Simulation summary

B2Ir2Sr (#70) by HSE06 with spin–orbit coupling → σ/τ (undoped, 300 K) 91 ×10¹⁸ per Ω m s, σ/τ (undoped, 600 K) 93 ×10¹⁸ per Ω m s, σ/τ (undoped, 900 K) 98 ×10¹⁸ per Ω m s